With HSE06+SOC, we obtain for HgP2 (space group Pna21, No. 33) an undoped c-axis Seebeck coefficient at 900 K of 34 μV K⁻¹. With r²SCAN+rVV10 and HSE06, we obtain for NbI3 (space group C2/c) (remark: has imaginary modes) an electronic dielectric constant of 6.29, a refractive index of 2.51, a birefringence δ of 0.752, a reflectance in the transparent region below the gap of 0.185, an electronic dipole polarizability of 22.1 Å³ per formula unit and a highest polar LO phonon frequency of 212 cm⁻¹.